According to B3LYP-D4/C-PCM, TS3 (aq.) of HF₂⁻/NH₄⁺ etching of the In-O bond in cluster In(OH)₂(H₂O)-OIn(OH)₂(H₂O) modelling In₂O₃ (3 further explicit waters, etchant at 1 mol/L, its parts already together, a path on which the metal first binds the new group; at this point: In-O breaks) has a distance between the central In and the leaving O of 2.974 angstrom and an abs(ν_imag) of 104 cm-1.

According to B3LYP-D4/C-PCM, the third intermediate in the aqueous cleavage of the In-O bond of In(OH)2(H2O)-OSi(OH)3 (a cluster model of a silicate of In) by HF2⁻ (3 further explicit waters, etchant at 1 mol/L, a path on which the metal first binds the new group; at this point: with the bond whole and a new group other than water on the metal) has a distance between the central In and the leaving O of 2.327 angstrom.